Simulation summary

compound & symmetry & theory & density of states within about 0.2 eV of the Fermi level [states/eV per atom] \\
\hline
Sc6Ga2N & Fm-3m, No. 225 & r2SCAN+rVV10 & 0.896 \\